DFT results

## reaction Ru(EtCp)2* + O* → Ru(cyclo[C(CH2CH3)CCHCHCH])(EtCp)* + OH* on Ru(10-15)
rev-vdW-DF2 results
remark: this method puts whole depositions too far uphill
energy of reaction with all species adsorbed separately: -1.92 eV

## Ta(NH$_{2}$)I$_{5}$* + H* → Ta(NH$_{2}$)I$_{4}$* + HI* on the N-terminated ε-TaN(10$\bar{1}$1) surface
optB88-vdW//rev-vdW-DF2 results
remark: this method puts whole depositions too far uphill
energy of reaction with all species adsorbed separately: -1.10 eV

## splitting of chemisorbed SiCl$_{2}$I into adsorbed SiCl$_{2}$ and an iodine adatom on Si-terminated Mo$_{3}$Si(110)
RPBE//rev-vdW-DF2 results
remark: not checked against measurements
energy of reaction with all species adsorbed separately: -0.05 eV

## clean TiN(100) surface, reaction CF3C2H4SH → C3H4F3S* + H* (by S-H scission, with the H going to the surface's N), A = 1.16 nm² per cell
optB88-vdW//r2SCAN+rVV10 results
remark: not checked against measurements
ΔE$_{rxn}$ (separated reactants → adsorbed products): -1.07 eV